compound; symmetry; system; theory; variation of the optical absorption onset with polarisation [eV]; α(589 nm) [per μm]; photovoltaic efficiency limit for an absorber thickness of 500 nm [%]; high-frequency dielectric constant ε_∞ in the independent-particle approximation
SrCu2GeS4; P3221; gap: HSE06, wavelength: 589, thickness: 500; r²SCAN with independent particles and HSE06's gap; 0.24; 0.00; 10.7; 6.15
ordered Mg0.2Cd0.8Se; I-4; gap: HSE06, wavelength: 589, thickness: 500; r²SCAN with independent particles and HSE06's gap; 0.01; 3.55; 24.0; 5.68